Calculated properties

monoclinic ZrO2 [P21/c], Ge on Zr's site next to interstitial O, charge +1, spin 1/2, about C1 symmetry, nucleus: O with 1 O at 1.32 Å, 1 Ge at 1.97 Å and 2 Zr at 2.56 to 2.83 Å, part of the defect, 1.32 Å from the atom with the most spin
functional: HSE06
isotropic part of the ¹⁷O hyperfine tensor: -41.2 MHz
axial component of the ¹⁷O hyperfine tensor, (A∥ − A_iso)/2: -81.9 MHz
quadrupolar coupling constant χ of oxygen-17: -12.3 MHz
η_EFG: 0.76
site spin magnetisation (Voronoi-cell integration): 0.445 electrons
spin-up minus spin-down s occupation in the atom's PAW sphere: 0.008 electrons

cubic yttrium oxide [Ia3̄], Ca dopant on an Y site next to a N dopant on an O site (Ca_Y–N_O), charge -1, spin 1/2, on the Y site with 6 O at a mean 2.28 Å, about C1 symmetry, nucleus: O with 3 Y at 2.21 to 2.27 Å and 1 Ca at 2.38 Å, 3.05 Å from the atom with the most spin
functional: r2SCAN on HSE06 geometries
remark: in a test radical the isotropic part was over 25% off the all-electron value
isotropic part of the ¹⁷O hyperfine tensor: -4.89 MHz
axial component of the ¹⁷O hyperfine tensor, (A∥ − A_iso)/2: -3.23 MHz

sapphire (alumina), Ta interstitial defect (Taᵢ), charge -1, spin 1, about C1 symmetry, nucleus: O with 3 Al at 1.86 to 1.94 Å and 1 Ta at 2.14 Å, 2.14 Å from the atom with the most spin
functional: HSE06
remark: this charge is never the stable one; the ground state is unsure
isotropic part of the ¹⁷O hyperfine tensor: -2.10 MHz
axial component of the ¹⁷O hyperfine tensor, (A∥ − A_iso)/2: 3.08 MHz
quadrupolar coupling constant χ of oxygen-17: -1.34 MHz
η_EFG: 0.55
site spin magnetisation (Voronoi-cell integration): 0.093 electrons
spin-up minus spin-down s occupation in the atom's PAW sphere: 0.001 electrons

monoclinic HfO2 [P21/c], Sn on Hf's site next to W on Hf's site, charge 0, spin 1, about C1 symmetry, nucleus: O with 1 W at 2.13 Å and 3 Hf at 2.14 to 2.26 Å, 2.13 Å from the atom with the most spin
functional: PBEsol on HSE06 geometries
isotropic part of the ¹⁷O hyperfine tensor: 0.16 MHz
axial component of the ¹⁷O hyperfine tensor, (A∥ − A_iso)/2: -2.74 MHz
quadrupolar coupling constant χ of oxygen-17: -2.04 MHz
site spin magnetisation (Voronoi-cell integration): 0.067 electrons